Task: estimate the rev-vdW-DF2 result for a parallel bilayer of BN in Ab Ab stacking (at +4% biaxial strain, sites lettered from the bottom, anions in capitals) (remark: not checked against measurements; sensitive to the choice of valence shells).
Answer: energy relative to Ab Bc stacking 30.14 meV per unit cell and interlayer gap Δz between the interfacial atomic planes 3.604 angstrom